Simulation summary

Na2LiAlP2 (Cmce), electrons by HSE06 + spin-orbit coupling -> Seebeck coefficient at 600 K and a carrier concentration of 1e+18 cm⁻³ -628 μV K⁻¹, Seebeck coefficient at 600 K and a carrier concentration of 1e+19 cm⁻³ -430 μV K⁻¹, Seebeck coefficient at 600 K and a carrier concentration of 1e+20 cm⁻³ -237 μV K⁻¹, Seebeck coefficient at 600 K and a carrier concentration of 1e+21 cm⁻³ -78 μV K⁻¹
MnSc2Se4 (Fd-3m), at 600 K by DFT (r2SCAN) -> phononic part of the thermal conductivity 2.9 W/m·K, phonon thermal conductivity of the isotopically pure crystal 2.9 W/m·K, phonon thermal conductivity for a grain size of 100 nm 1.9 W/m·K, lattice contribution to the thermal diffusivity 1.7 mm²/s, volumetric specific heat at constant volume 1.66 MJ/(m³ K), C_v-weighted anharmonic phonon linewidth as % of frequency 3.0